compound; symmetry; system; theory; result
orthorhombic LaPSe(110) surface; Pnma; film 10.3 angstroms in thickness; r²SCAN; E_vac − E_CBM 3.16 eV
Pb3Sn2SeTe4; Cm; P substituting for Te (site 2 of 4), 1 in 12; r²SCAN; substitutional energy 1.37 eV
cubic barium iron lead oxide Ba4Fe3PbO12; Im-3m; point defect La_{Ba}, 1/8 substitution; r²SCAN; "a 8.045 Å; average bond length at the dopant site (12 nearest neighbors) 2.744 Å; relative change in volume per atom -0.369 %"
monoclinic ordered TaMo0.5W0.5SiC3; Cm; -; PBEsol; "polycrystalline P-wave velocity 6.091 km s⁻¹; transverse elastic wave velocity in the polycrystal 2.963 km s⁻¹; Debye temperature from elastic constants 430.3 K"
NbMo intermetallic; -; (110)-cut slab, thickness t ≈ 9 Å; BEEF-vdW; density of states within about 0.2 eV of the Fermi energy 0.930 states/eV per atom
lanthanum cobalt nickel phosphide LaCoNiP2; -; (100)-cut slab, thickness t ≈ 8 Å; PBEsol; calculated VBM–CBM gap 0.00 eV
monoclinic vanadium indium fluoride VInF3(110) surface; C2/m; film 11.1 angstroms in thickness; HSE06; calculated VBM–CBM gap 0.00 eV
cubic vanadium germanide V7Ge; Pm-3; point defect Sn_{Ge}, 1/4 substitution; LDA; density of states within about 0.4 eV of the Fermi energy 1.085 states/eV per atom
triclinic AgCu3In intermetallic; P-1; (001)-oriented surface, film 6.1 angstroms in thickness; PBEsol; "average nearest-neighbor distance 2.568 Å; separation of the film's two opposite outermost atomic planes 4.883 Å; minimum nearest-neighbour distance 2.413 Å"
Ti2GaN; P63/mmc; Sn substituting for Ti, 1 in 16; PET-OMat-S (machine-learned potential); substitutional energy 4.36 eV
Ca3RuFe2O9; P-3m1; -; HSE06; calculated VBM–CBM gap 0.00 eV
monoclinic ordered Cd0.25Hg0.25Zn0.5S; Pm; point defect Al_{Cd}, 1/4 substitution; r²SCAN; "a 6.844 Å; b 3.970 Å; c-axis lattice parameter 6.976 Å; average bond length at the dopant site (4 nearest neighbors) 2.285 Å; relative change in volume per atom -0.466 %"